DFT results

At the r2SCAN meta-GGA level, Ba₂ScIrO₆ (Fm3̄m) shows an Im ε_inter at ħω = 0.5 eV of 2.2, an Im ε_inter at ħω = 0.75 eV of 0.40, an Im ε_inter at ħω = 1 eV of 0.08, an Im ε_inter at ħω = 1.25 eV of 0.01, an Im ε_inter at ħω = 1.5 eV of 0.01 and an Im ε_inter at ħω = 2 eV of 1.2.
According to r2SCAN meta-GGA, WAlGe (Fdd2) has an Im ε_inter at ħω = 0.5 eV of 4.9, an Im ε_inter at ħω = 0.75 eV of 4.0, an Im ε_inter at ħω = 1 eV of 4.2, an Im ε_inter at ħω = 1.25 eV of 6.1, an Im ε_inter at ħω = 1.5 eV of 9.3 and an Im ε_inter at ħω = 2 eV of 20.
At the r2SCAN meta-GGA level, BaPd₂SnAs (P4/nmm) shows an Im ε_inter at ħω = 3 eV of 6.2 and an Im ε_inter at ħω = 5 eV of 7.0.
According to r2SCAN meta-GGA, YSc2Ni (Immm) has an Im ε_inter at ħω = 3 eV of 9.7 and an Im ε_inter at ħω = 5 eV of 5.7.